Calculated properties

A neutral V vacancy (next to 6 N) in Ti3V2CN4 (space group I4mm) (50-atom cell) was studied in DFT (r2SCAN), where its average outward displacement of the defect's nearest neighbors equals 0.056 angstrom and its largest displacement magnitude among host-lattice atoms equals 0.150 angstrom.